Simulation summary

r²SCAN+rVV10 gives Cs₃KZn₂Cl₈ (P3̄m1, no. 164) a mn* parallel to the (001) plane of 0.44 m₀ and a me* along c of 0.42 m₀.

r²SCAN+rVV10 predicts that C₁₁H₁₅NO₅ (P1̄, no. 2) has an electron effective mass at 6° from the b axis of 4.9 m₀ and a conduction-band effective mass at 2° from the a axis of 49 m₀.

r2SCAN predicts that SrPtP₂O₇ (Imma, no. 74) has an a-axis electron effective mass of 2.9 m₀ and a me* along c of 3.5 m₀.

r²SCAN+U predicts that V(CO3)2 (P21/c) has an effective mass of electrons at an angle of 25° to the normal of the (100) plane of 1.9 m₀, an effective electron mass at 6° to the [101̄] direction of 3.1 m₀ and an effective mass of electrons along the crystallographic b axis of 4.5 m₀.

r²SCAN+rVV10 predicts that MgPu₂I₆ (C2/m, no. 12) has an effective mass of electrons along the crystallographic b axis of 4.8 m₀ and an effective electron mass at 26° to the [101] direction of 8.1 m₀.

r2SCAN gives LiPdO₂ (P1̄, no. 2) an effective mass of electrons at an angle of 10° to the normal of the (100) plane of 1.4 m₀, an electron effective mass at 9° from the b axis of 3.2 m₀ and an effective mass mn* for electrons 13° away from the c axis of 5.2 m₀.

r2SCAN predicts that Hf2ON2 (C2/c) has an effective mass of electrons along the crystallographic b axis of 1.6 m₀, an effective electron mass at 23° to the [101] direction of 1.8 m₀ and an electron effective mass along [101̄] of 2.4 m₀.

r²SCAN+rVV10 predicts that C₅H₁₃Cl₃N₂Zn (P2₁, no. 4) has an effective electron mass at 6° to the [101̄] direction of 1.0 m₀, an effective mass of electrons along the crystallographic b axis of 1.2 m₀ and an effective electron mass at 14° to the [101] direction of 1.3 m₀.

r²SCAN+rVV10 gives C₈H₈Br₂N₄O₂Re (C2/c, no. 15) an out-of-plane (⊥ ab) electron effective mass m* of 4.4 m₀ and an a-axis electron effective mass of 35 m₀.

r²SCAN+rVV10 predicts that C₁₉H₁₂ClF₃O₃ (P1̄, no. 2) has a conduction-band effective mass at 5° from the a axis of 6.5 m₀ and a me* at 23° from the (010) plane normal of 44 m₀.

r2SCAN predicts that KInP₂O₇ (P2₁/c, no. 14) has an effective mass of electrons along the crystallographic b axis of 0.46 m₀, an electron effective mass along [101̄] of 0.57 m₀ and an effective electron mass at 7° to the [101] direction of 0.60 m₀.

r2SCAN predicts that Tl2CrPu3O12 (C2/m) has a conduction-band effective mass at 5° from the a axis of 1.9 m₀, an effective mass of electrons along the crystallographic b axis of 2.6 m₀ and an electron mass 5° off the ab-plane normal of 8.4 m₀.